Simulation summary

Sc₂VO₅ in Pna2₁ by r2SCAN+U → convex hull distance ΔE_hull 32 meV per atom, mass density 4.16 g/cm3
MnSeO₃ in P2₁/c by r2SCAN+U → convex hull distance ΔE_hull 6 meV per atom, mass density 4.03 g/cm3